{"compound": "hydroxylated α-cristobalite SiO2(101) (single silanols, 4.9 OH/nm²)", "system": "band of the rock of SiH3 bonded to O (2 modes per cell) at the reacting site after the step Hf-O-H* + SiH3(NiPr2) → Hf-O-SiH3* + HNiPr2 (earlier: HfCl4 binds at O-H and loses Cl as HCl, then H2O replaces the grafted group's Cl with OH, releasing HCl (three times)), 1.6 nm² supercell", "method": "GGA-PBEsol", "remark": "not checked against measurements; the product may have lower forms", "per-cell infrared absorption intensity for light polarized normal to the surface [km/mol]": 13}
{"compound": "bare Si(100), with buckled dimers (p(2×2))", "system": "band of the antisymmetric Si-C stretch of CH3 bonded to Si (mixed with the rock of CH3 bonded to Si; one mode per cell) at the reacting site after the step SiMe3(NMe2) → SiMe3* + NMe2*, 1.2 nm² cell", "method": "rev-vdW-DF2", "remark": "not checked against measurements; the product may have lower forms", "per-cell infrared absorption intensity for light polarized normal to the surface [km/mol]": 0.5}